Computed values

ZrPd<sub>2</sub>Al<sub>5</sub> (I4/mmm) | r2SCAN | mean Bader basin volume (Zr) 16.6 Å³ | mean Bader basin volume (Pd) 23.1 Å³ | mean Bader basin volume (Al) 12.7 Å³
Cs8Ga11Cl (R-3c) | r2SCAN | mean Bader basin volume (Cs) 42.4 Å³ | mean Bader basin volume (Ga) 32.4 Å³ | mean Bader basin volume (Cl) 36.2 Å³